Calculated properties

monoclinic HfO2 [P21/c], Lu on Hf's site next to interstitial F by HSE06 (remark: Lu_Hf–F_i(+1) can rearrange into a lower defect; the host may rearrange around Lu_Hf–F_i(+1); a lower state of Lu_Hf–F_i(+1) may be missing; Lu_Hf–F_i(0) can rearrange into a lower defect; the host may rearrange around Lu_Hf–F_i(0); Lu_Hf–F_i can rearrange into a lower defect) → ε(+1/0) − Ev 0.54 eV, Ec − ε(+1/0) 5.15 eV
Cu2CdSnTeSe3 [Cm], tin-site antimony by r²SCAN+rVV10 with HSE06 band edges → ε(+1/0) − Ev 0.43 eV, Ec − ε(+1/0) 0.16 eV
SrMgB2O5 [P21/c], boron-site vacancy, at (0.18, 0.09, 0.43) on a 4e lattice site by HSE06 → ε(+2/+1) − Ev 0.23 eV, Ec − ε(+2/+1) 6.40 eV, ε(+1/0) − Ev 1.82 eV, Ec − ε(+1/0) 4.80 eV, ε(0/−1) − Ev 2.68 eV, Ec − ε(0/−1) 3.95 eV
TeSe [P1], selenium-site iodine, site 1a: 0.5 0.23 0.68 by r²SCAN+rVV10 with HSE06 band edges → ε(+1/−1) − Ev 0.84 eV, Ec − ε(+1/−1) 0.17 eV
layered perovskite Ca3Ti2O7, titanium-site nickel by r²SCAN with HSE06 band edges → ε(+3/+2) − Ev 0.24 eV, Ec − ε(+3/+2) 3.82 eV, ε(+2/0) − Ev 0.54 eV, Ec − ε(+2/0) 3.53 eV, ε(0/−1) − Ev 1.98 eV, Ec − ε(0/−1) 2.08 eV
GaAl2N3 [Cm], Al vacancy, site 2a at 0.39 0 0.28 by r²SCAN with HSE06 band edges → ε(−2/−3) − Ev 2.92 eV, Ec − ε(−2/−3) 1.77 eV
B4C [Cm], carbon-site hydrogen, site 2a: 0.57 0 0.92 by HSE06 → ε(+1/0) − Ev 0.42 eV, Ec − ε(+1/0) 3.37 eV, ε(0/−1) − Ev 1.00 eV, Ec − ε(0/−1) 2.79 eV
La2SnS5 [Pbam], tin-on-sulfur antisite, 4g site at (0.19, 0.07, 0) by DD-RSH-CAM → ε(+4/+3) − Ev 0.22 eV, Ec − ε(+4/+3) 0.42 eV, ε(+3/+2) − Ev 0.38 eV, Ec − ε(+3/+2) 0.26 eV
Zr2Pt2GaSb [I-42d], N on Sb's site by HSE06 → ε(−3/−4) − Ev 1.34 eV, Ec − ε(−3/−4) 0.06 eV
monoclinic ZrO2 [P21/c], interstitial Ta by HSE06 (remark: further charges may be stable) → ε(+2/+1) − Ev 4.03 eV, Ec − ε(+2/+1) 1.22 eV
O1-NiO2 [P-3m1], interstitial Cu by r²SCAN+rVV10 with HSE06 band edges (remark: further charges may be stable) → ε(+2/+1) − Ev 1.29 eV, Ec − ε(+2/+1) 1.19 eV
rutile SnO2, pair made of tin-site tantalum and oxygen-site nitrogen by HSE06 (remark: N_O–Ta_Sn(+6) may not be converged; the host may rearrange around N_O–Ta_Sn(+6)) → ε(+6/+1) − Ev 0.61 eV, Ec − ε(+6/+1) 2.23 eV